Simulation summary

Compound	Space group	System	Method	Calculated band-gap energy [eV]	experiment
Hf4ZrTiS2Se10	P1	-	HSE06+D3	0.91	-
Mg₄Pd₂Ag₃(101̄0) surface	P3̄m1	d_slab = 11.7 Å	HSE06 hybrid DFT	0.00	-
MoAl₄(100) surface	I4/m	d_slab = 16.4 Å	HISS	0.00	-
CaPtGa(112̄0) surface	P6̄m2	d_slab = 4.3 Å	r2SCAN meta-GGA	0.00	-
Fe₃Pt(0001) surface	R3̄m	d_slab = 5.2 Å	DFT (PBEsol)	0.00	-
SnSiGe₂(110) surface	Imm2	7.8-Å-thick slab passivated with hydrogen	vdW-DF	1.71	-
Hf₅CoZn₄	P4/mmm	-	DFT-LDA	0.00	-
rock-salt magnesium selenide	Fm3̄m	-	HSE06 hybrid DFT	2.67	MgSe (zincblende, F-43m): band gap = 4.0 eV
gadolinium pyrogermanate (Gd₂Ge₂O₇)	C2/m	(110)-oriented surface, d_slab = 16.6 Å	HSE06 hybrid DFT	5.19	-
Zn₇S₃Te₃Se	Cm	-	HSE06 hybrid DFT	1.75	-
FeCoZn	-	(110) thin film, ~10 Å thick	r2SCAN meta-GGA	0.00	-
Ge₃Si₄C₃	Cm	-	HSE12	0.00	-
MgPd₅AlGa	Fmm2	-	r2SCAN meta-GGA	0.00	-
PdSnS₄	P2/m	isolated sheet, 2L	HSE12s	1.64	-
mercury selenide (HgSe)	Pmn2₁	(100)-oriented surface, d_slab = 9.8 Å	HSE06 hybrid DFT	0.79	bulk HgSe (F-43m): band gap = 0.0 eV (zero-gap material)
Au₇Cu₂(101̄0) surface	P6̄2m	d_slab = 20.0 Å	vdW-DF-cx	0.00	-
Ca₃NiIn₃Ge₂(101̄0) surface	P6̄2m	d_slab = 6.3 Å	r²SCAN+rVV10	0.00	-
Mg₂SnGe₂O₈	C2/m	-	HSE06 hybrid DFT	4.70	-
Zr4CuAs	P4/mcc	(101) surface, 4.1 Å film	DFT (PBEsol)	0.00	-
tetragonal scheelite BiVO4	I41/a	(101) surface, 9.3 Å film	PBEsol+U	2.81	-
Be₂CuGaSe₄	I4̄2m	-	DFT (PBEsol)	1.55	-
MnNiSeS₃	Cm	-	HSE06 hybrid DFT	0.00	-
MgLa₂Y(100) surface	I4̄m2	d_slab = 9.9 Å	HISS	0.00	-
Mg₃ZrCu₄(101̄0) surface	R3̄m	d_slab = 5.1 Å	HSE06 hybrid DFT	0.00	-